First-principles data

We ran r²SCAN on VMoGaC (P63mc) and found that its ΔE_f is -0.4 eV/atom.

When La2NiIr4Ga3 (P-4m2) is calculated with r²SCAN, the ΔE_f is -0.7 eV/atom.

When NbRu5Ga4 (P4/mmm) is calculated with r²SCAN, the ΔE_f is -0.4 eV/atom.

We ran r²SCAN on Mg54Ag17 (Immm) and found that its ΔE_f is -0.1 eV/atom.

We ran r2SCAN+rVV10 on C11H14ClNOS (P2_1, No. 4) and found that its ΔE_f is -0.1 eV/atom.

We ran r²SCAN on Ti2Ir3Al2 (R-3m, No. 166) and found that its ΔE_f is -1.0 eV/atom.

When Tl2TcBr2F4 (C2/m) is calculated with r2SCAN+rVV10, the ΔE_f is -1.8 eV/atom.

We ran r²SCAN on LaPt4Sn12 (Im-3) and found that its ΔE_f is -0.5 eV/atom.

When Pb2Cu2Br7 (C2/m, No. 12) is calculated with r2SCAN+rVV10, the ΔE_f is -0.7 eV/atom.

We ran r²SCAN on Sr2RhAuAl4 (Amm2, No. 38) and found that its ΔE_f is -0.6 eV/atom.

We ran r²SCAN on TaCr (P63/mmc) and found that its ΔE_f is 0.1 eV/atom.

We ran r²SCAN on La2CoPd (Amm2) and found that its ΔE_f is -0.3 eV/atom.

When CeNbO4 (I41/a) is calculated with r2SCAN+U, the ΔE_f is -3.5 eV/atom.

We ran r²SCAN on Y3Rh2Ga9 (Immm) and found that its ΔE_f is -0.7 eV/atom.

We ran r²SCAN on LiYGa4 (P-6m2) and found that its ΔE_f is -0.6 eV/atom.

We ran r²SCAN on KMg3Pd(AsO4)3 (C2/c) and found that its ΔE_f is -2.0 eV/atom.

When La2PtGa8 (P4/mmm, No. 123) is calculated with r²SCAN, the ΔE_f is -0.6 eV/atom.

We ran r2SCAN+rVV10 on Cs3SbS4 (cesium tetrathioantimonate) (Pnma, No. 62) and found that its ΔE_f is -1.1 eV/atom.

When K2USi6O15 (C2/c, No. 15) is calculated with r2SCAN+U, the ΔE_f is -3.1 eV/atom.

When MgGa2Br8 (C2/m, No. 12) is calculated with r2SCAN+rVV10, the ΔE_f is -1.1 eV/atom.

When PbSeCl (C2/m, No. 12) is calculated with r2SCAN+rVV10, the ΔE_f is -0.9 eV/atom.

We ran r²SCAN on RbK2GdF6 (C2/m, No. 12) and found that its ΔE_f is -3.5 eV/atom.

When LaNi2Al10 (Cmcm, No. 63) is calculated with r²SCAN, the ΔE_f is -0.4 eV/atom.

When Ca2InVO6 (P21/c) is calculated with r²SCAN, the ΔE_f is -2.7 eV/atom.

When CaCu4As3 (P4/mmm, No. 123) is calculated with r²SCAN, the ΔE_f is -0.4 eV/atom.

When Ti4InGa5 (P4/m, No. 83) is calculated with r²SCAN, the ΔE_f is -0.5 eV/atom.

We ran r²SCAN on Ca6MgGa (I4/mmm, No. 139) and found that its ΔE_f is -0.1 eV/atom.

When Na2MgZnF6 (P2_1/c, No. 14) is calculated with r²SCAN, the ΔE_f is -3.1 eV/atom.

When Cu2Ag5 (C2/m) is calculated with r²SCAN, the ΔE_f is 0.1 eV/atom.

When Cu2HfTeSeS (C2/m, No. 12) is calculated with r²SCAN, the ΔE_f is -0.8 eV/atom.

When HfTiIr2Sb2 (Pm, No. 6) is calculated with r²SCAN, the ΔE_f is -1.0 eV/atom.

We ran r²SCAN on Rb2K4AuO (P1, No. 1) and found that its ΔE_f is -0.5 eV/atom.